| compound | space group | case | functional | remark | result |
|---|---|---|---|---|---|
| interstitial Mg atom in organosilicate glass (SiCOH) with one methyl per three Si atoms | - | charge +1, Fermi level at mid-gap, mean over cells' lowest sites | DD-PBE0 on r2SCAN geometries | not checked against measurements; the glass is a bond-switching model | dissolution energy with respect to a free Mg atom -1.14 eV |
| SiBCN (amorphous, 8 at% H, model formula Si28B24N54C8H10) | - | one He atom, at one cell's lowest site, centred 3.03 Å from the nearest atom of the undisturbed glass, closest contact He to H 3.03 Å | rev-vdW-DF2 on r2SCAN+rVV10 geometries | not checked against measurements; the glass is a bond-switching model | solution energy E_sol (gas-phase reference, negative = bound) -0.06 eV |
| FSG (SiOF) with 7 at.% F (modeled as Si36F8O68) | - | one H2O molecule, at one cell's lowest site, centred 2.54 Å from the nearest atom of the undisturbed glass, closest contact H to F 2.00 Å | r2SCAN+rVV10 | not checked against measurements; the glass is a bond-switching model | solution energy E_sol (gas-phase reference, negative = bound) -0.56 eV; vibrational zero-point contribution to the solution energy E_sol 0.09 eV |
| amorphous AlN | - | one He atom, at one cell's lowest site, centred 2.47 Å from the nearest atom of the undisturbed glass, closest contact He to Al 2.49 Å | r2SCAN+rVV10 | not checked against measurements; a learned potential made the glass | solution energy E_sol (gas-phase reference, negative = bound) 0.25 eV; vibrational zero-point contribution to the solution energy E_sol 0.05 eV |
| cubic cobalt disilicide (CoSi2) | Fm-3m | ruthenium-on-cobalt substitution (RuCo) | PBEsol on r2SCAN geometries | not checked against measurements | solution energy of Ru relative to bulk Ru and bulk Co 1.01 eV |
| IrAl | Pm-3m | interstitial N, most stable site with zero-point energy, N next to 4 Al and 2 Ir, N taken from N2 gas | r²SCAN | not checked against measurements; the real crystal is probably full of vacancies, unlike this ideal one | solution energy E_sol including zero-point energy 3.38 eV |
| cubic iridium (Ir) | Fm-3m | substitutional lithium impurity (LiIr) | RPBE on r2SCAN geometries | not checked against measurements | Li defect formation energy (reference: elemental bulk Li) -0.46 eV |
| interstitial La atom in organosilicate glass (SiCOH) with one methyl per three Si atoms | - | charge 0, mean over cells' lowest sites | HSE06 on r2SCAN geometries | not checked against measurements; the glass is a bond-switching model | dissolution energy with respect to a free La atom -3.15 eV |
| amorphous silicon oxycarbide with 9% C and no H (modelled as Si42C10O64) | - | one Xe atom, at one cell's lowest site, centred 3.55 Å from the nearest atom of the undisturbed glass, closest contact Xe to O 3.56 Å | r2SCAN on r2SCAN+rVV10 geometries | not checked against measurements; the glass is a bond-switching model | solution energy E_sol (gas-phase reference, negative = bound) -0.10 eV |
| isolated Cu atom dissolved in sp²-bonded a-BN | - | charge +1, Fermi level at mid-gap, mean over cells' lowest sites | r2SCAN+rVV10 on r2SCAN geometries | not checked against measurements; the glass is a bond-switching model; the guest binds to a flaw of the glass in some cells; the glass settled further in some cells | solution energy with respect to elemental bulk Cu 0.73 eV; dissolution energy with respect to a free Cu atom -3.41 eV |
| amorphous phase of TiO2 | - | one He atom, at one cell's lowest site, centred 2.32 Å from the nearest atom of the undisturbed glass, closest contact He to O 2.40 Å | r2SCAN on r2SCAN+rVV10 geometries | not checked against measurements; a learned potential made the glass | solution energy E_sol (gas-phase reference, negative = bound) 0.22 eV |
| amorphous phase of Zr2Al2O7 | - | one H2O molecule, at one cell's lowest site, centred 2.08 Å from the nearest atom of the undisturbed glass, closest contact H to O 1.44 Å | r2SCAN+rVV10 | not checked against measurements; a learned potential made the glass; for the intact gas, which may also react with the glass | solution energy E_sol (gas-phase reference, negative = bound) -0.94 eV; vibrational zero-point contribution to the solution energy E_sol 0.09 eV |